- Ca3MgPd2Ag (Cmcm): r2SCAN formation energy per atom -0.54 eV/atom